First-principles data

| Formula | Space group | Method | Remark | CBM effective mass [m_e] |
|---|---|---|---|---|
| Zn$_3$BeS$_4$ | I$\bar{4}$2m | GGA-PBEsol | - | 0.22 |
| Ga$_2$Se$_5$ | I4/m | AM05 | - | 0.21 |
| Cs$_2$TeF$_4$Cl$_2$ | I4/mmm | SG4 | doubtful | 2.03 |
| Al$_5$PAs$_2$Sb$_2$ | Imm2 | GGA-PBEsol | - | 0.18 |